Crystal & Symmetry & Case & Functional & Remark & Valence band maximum below the vacuum level [eV] \\
\hline
HfZr2S3Se3 & #146 & nanosheet, 3L & r2SCAN+D3(BJ) & doubtful & 6.2 \\
KSnFI2 & P21/m & sheet, 1 layer & HISS & - & 6.2 \\
MgPbSnSe3 & P3m1 & (11-20) surface, 10.3 Å film & DFT (PBEsol) & - & 4.4 \\
SrVZnF6 & #149 & (11-20) face, 8.1-Å-thick slab & DFT (PBEsol) & - & 3.4 \\